Simulation summary

We ran r2SCAN with half a core hole on an O atom (of a hydroxyl; neighbours In at 2.16 Å (which has 6 O), In at 2.20 Å (5 O), Ga at 2.26 Å (6 O); H at 0.989 Å; 0.99 Å from the defect) at interstitial H (charge +1; as a hydroxyl; nearest metals Ga at 2.3 Å, In at 2.5 Å, In at 2.5 Å, Ga at 2.7 Å and Ga at 2.9 Å) in amorphous In-Ga-O with In:Ga = 1:2 (remark: such values missed their lab check; a learned potential made the glass) and found that its oxygen K-edge absorption threshold shift ΔE relative to the same atom in the absence of the defect is 1.57 eV and its O K-edge absorption centroid shift relative to the same atom without the defect is 1.02 eV. When an O atom (neighbours Ga at 1.81 Å (which has 4 O), Zn at 2.11 Å (4 O), In at 2.24 Å (4 O), In at 2.49 Å (5 O); 2.14 Å from the defect) at an O vacancy (charge +2; the missing O was bonded to 2 In and 1 Ga; nearest metals In at 2.2 Å, Ga at 2.3 Å, In at 2.4 Å, In at 3.3 Å and Ga at 3.6 Å) in low-density amorphous InGaZnO4 (5.53 g/cm³) is calculated with r2SCAN with a full core hole (remark: such values missed their lab check; a learned potential made the glass), the oxygen K-edge absorption threshold shift ΔE relative to the same atom in the absence of the defect is -0.24 eV and the O K-edge absorption centroid shift relative to the same atom without the defect is -0.19 eV. We ran r2SCAN with half a core hole on an O atom (neighbours Zn at 1.84 Å (which has 3 O), Zn at 1.89 Å (4 O), In at 2.07 Å (5 O); 2.65 Å from the defect) at an O vacancy (charge 0; the missing O was bonded to 3 In and 1 Zn; nearest metals In at 1.8 Å, In at 2.1 Å, Zn at 2.4 Å, In at 2.4 Å and Ga at 2.9 Å) in amorphous mixed oxide of indium, gallium and zinc in the atomic proportions 3:1:1 (remark: such values missed their lab check; a learned potential made the glass) and found that its oxygen K-edge absorption threshold shift ΔE relative to the same atom in the absence of the defect is -0.42 eV and its O K-edge absorption centroid shift relative to the same atom without the defect is -0.06 eV. We ran r2SCAN with a full core hole on the O atom (of those within 4 Å) whose 1s level changes most at an O vacancy (charge +2) in amorphous In-Ga-O with In:Ga = 3:1 (remark: such values missed their lab check; a learned potential made the glass; some sites aren't minima in HSE06; some sites include a lasting rearrangement of the glass) and found that its O K-edge onset shift relative to the same atom without the defect, averaged over 35 sites is -0.14 eV, its defect-induced shift of the O K-edge XAS onset for the same atom (lowest of 35 sites) is -0.77 eV, its ΔE_onset (O K-edge XAS, same atom with defect minus without, max over 35 sites) is 0.62 eV, its 1σ(ΔE_onset) for O K-edge absorption over 35 sites is 0.32 eV, its O K-edge XANES onset energy shift with respect to the same atom in the defect-free host, averaged over the 7 sites where the absorber is bonded to 2 In and 1 Ga is -0.25 eV and its O K-edge XANES onset energy shift with respect to the same atom in the defect-free host, averaged over the 6 sites where the absorber is bonded to 2 In and 2 Ga is 0.00 eV. When an O atom (of a hydroxyl; neighbours Ga at 1.93 Å (which has 5 O), In at 2.23 Å (6 O); H at 0.987 Å; 0.99 Å from the defect) at interstitial H (charge +1; as a hydroxyl; nearest metals Ga at 2.4 Å, In at 2.6 Å, Ga at 2.7 Å, Ga at 3.1 Å and Ga at 3.2 Å) in amorphous mixed oxide of indium, gallium and zinc in the atomic proportions 3:2:1 is calculated with r2SCAN with half a core hole (remark: such values missed their lab check; a learned potential made the glass; includes a lasting rearrangement of the glass), the oxygen K-edge absorption threshold shift ΔE relative to the same atom in the absence of the defect is 2.29 eV and the O K-edge absorption centroid shift relative to the same atom without the defect is 1.48 eV. When an O atom (neighbours In at 2.06 Å (which has 5 O), In at 2.06 Å (5 O), In at 2.11 Å (6 O); 2.77 Å from the defect) at an O vacancy (charge 0; the missing O was bonded to 3 In and 1 Ga; nearest metals Ga at 1.5 Å, In at 2.0 Å, In at 2.4 Å, In at 2.5 Å and Ga at 3.5 Å) in amorphous In-Ga-O with In:Ga = 1:1 is calculated with r2SCAN with half a core hole (remark: such values missed their lab check; a learned potential made the glass), the oxygen K-edge absorption threshold shift ΔE relative to the same atom in the absence of the defect is -0.09 eV and the O K-edge absorption centroid shift relative to the same atom without the defect is -0.13 eV. When an O atom (neighbours Zn at 1.97 Å (which has 4 O), Zn at 1.97 Å (4 O), Zn at 1.98 Å (4 O), Zn at 2.25 Å (4 O); 2.31 Å from the defect) at an O vacancy (charge 0; the missing O was bonded to 4 Zn; nearest metals Zn at 1.7 Å, Zn at 1.8 Å, Zn at 2.0 Å, Zn at 3.1 Å and Zn at 3.3 Å) in amorphous Ga-Zn oxide (Ga:Zn = 1:2) is calculated with LAK with a full core hole on r2SCAN geometries (remark: such values missed their lab check; a learned potential made the glass), the oxygen K-edge absorption threshold shift ΔE relative to the same atom in the absence of the defect is -0.12 eV and the O K-edge absorption centroid shift relative to the same atom without the defect is -0.13 eV. When an O atom (neighbours Zn at 1.94 Å (which has 4 O), Zn at 2.03 Å (3 O), In at 2.11 Å (5 O), Zn at 2.22 Å (5 O); 3.25 Å from the defect) at an O vacancy (charge 0; the missing O was bonded to 3 In and 2 Zn; nearest metals Zn at 1.6 Å, In at 1.9 Å, In at 2.4 Å, Zn at 2.4 Å and In at 2.7 Å) in amorphous In-Zn-O with In:Zn = 1:2 is calculated with LAK with a full core hole on r2SCAN geometries (remark: such values missed their lab check; a learned potential made the glass; includes a lasting rearrangement of the glass), the oxygen K-edge absorption threshold shift ΔE relative to the same atom in the absence of the defect is -0.76 eV and the O K-edge absorption centroid shift relative to the same atom without the defect is 0.19 eV. When an O atom (neighbours Ga at 1.91 Å (which has 4 O), Zn at 2.03 Å (4 O), In at 2.11 Å (4 O), In at 2.22 Å (5 O); 2.43 Å from the defect) at an O vacancy (charge +2; the missing O was bonded to 2 In, 1 Ga and 1 Zn; nearest metals In at 2.0 Å, Zn at 2.3 Å, Ga at 2.3 Å, In at 2.7 Å and In at 3.4 Å) in amorphous mixed oxide of indium, gallium and zinc in the atomic proportions 4:2:3 is calculated with r2SCAN with a full core hole (remark: such values missed their lab check; a learned potential made the glass; the structure isn't a minimum in HSE06), the oxygen K-edge absorption threshold shift ΔE relative to the same atom in the absence of the defect is 0.41 eV and the O K-edge absorption centroid shift relative to the same atom without the defect is 0.12 eV. When an O atom (neighbours In at 2.06 Å (which has 4 O), In at 2.21 Å (6 O), In at 2.24 Å (5 O), In at 2.25 Å (6 O); 2.52 Å from the defect) at an O vacancy (charge +2; the missing O was bonded to 3 In and 1 Zn; nearest metals Zn at 2.2 Å, In at 2.4 Å, In at 2.5 Å, In at 2.6 Å and In at 3.0 Å) in amorphous mixed oxide of indium, gallium and zinc in the atomic proportions 5:1:3 is calculated with r2SCAN with a full core hole (remark: such values missed their lab check; a learned potential made the glass), the oxygen K-edge absorption threshold shift ΔE relative to the same atom in the absence of the defect is -0.10 eV and the O K-edge absorption centroid shift relative to the same atom without the defect is 0.19 eV. We ran r2SCAN with half a core hole on an O atom (neighbours Ga at 1.91 Å (which has 4 O), Zn at 2.02 Å (4 O), Zn at 2.15 Å (4 O), In at 2.18 Å (5 O); 2.38 Å from the defect) at an O vacancy (charge +2; the missing O was bonded to 1 In, 1 Ga and 2 Zn; nearest metals Ga at 2.1 Å, Zn at 2.4 Å, In at 2.6 Å, Zn at 2.8 Å and In at 3.1 Å) in amorphous mixed oxide of indium, gallium and zinc in the atomic proportions 2:1:2 (remark: such values missed their lab check; a learned potential made the glass; includes a lasting rearrangement of the glass) and found that its oxygen K-edge absorption threshold shift ΔE relative to the same atom in the absence of the defect is 0.39 eV and its O K-edge absorption centroid shift relative to the same atom without the defect is -0.17 eV. We ran r2SCAN with half a core hole on an O atom (neighbours Ga at 1.85 Å (which has 4 O), Ga at 1.89 Å (4 O), In at 2.13 Å (5 O); 2.38 Å from the defect) at an O vacancy (charge +2; the missing O was bonded to 1 In and 2 Ga; nearest metals Ga at 1.9 Å, In at 2.2 Å, Ga at 2.3 Å, Ga at 3.2 Å and Ga at 3.3 Å) in amorphous In-Ga oxide (In:Ga = 1:5) (remark: such values missed their lab check; a learned potential made the glass) and found that its oxygen K-edge absorption threshold shift ΔE relative to the same atom in the absence of the defect is -0.02 eV and its O K-edge absorption centroid shift relative to the same atom without the defect is -0.44 eV. When an O atom (of a hydroxyl; neighbours Ga at 1.93 Å (which has 4 O), Zn at 2.13 Å (4 O), Zn at 2.19 Å (4 O); H at 0.993 Å; 0.99 Å from the defect) at interstitial H (charge +1; as a hydroxyl; nearest metals Zn at 2.4 Å, Ga at 2.5 Å, Zn at 2.6 Å, Ga at 2.6 Å and Zn at 2.8 Å) in amorphous Ga-Zn-O with Ga:Zn = 1:5 is calculated with LAK with a full core hole on r2SCAN geometries (remark: such values missed their lab check; a learned potential made the glass), the oxygen K-edge absorption threshold shift ΔE relative to the same atom in the absence of the defect is 2.19 eV and the O K-edge absorption centroid shift relative to the same atom without the defect is 0.83 eV. When an O atom (of a hydroxyl; neighbours Zn at 2.01 Å (which has 4 O), Ga at 2.01 Å (5 O); H at 0.966 Å; 0.97 Å from the defect) at interstitial H (charge +1; as a hydroxyl; nearest metals Ga at 2.4 Å, Ga at 2.4 Å, Zn at 2.4 Å, Ga at 2.8 Å and Zn at 3.1 Å) in amorphous In-Ga-Zn oxide (In:Ga:Zn = 1:4:1) is calculated with r2SCAN with a full core hole (remark: such values missed their lab check; a learned potential made the glass), the oxygen K-edge absorption threshold shift ΔE relative to the same atom in the absence of the defect is 2.08 eV and the O K-edge absorption centroid shift relative to the same atom without the defect is 0.97 eV.